DFT results

r²SCAN run on hexagonal Ho₅Tl₃ (P6₃/mcm) finished: mean imaginary part of the interband dielectric function from 800 to 2500 nm = 27
r²SCAN run on orthorhombic TiV₂Fe (Immm) finished: mean imaginary part of the interband dielectric function from 800 to 2500 nm = 34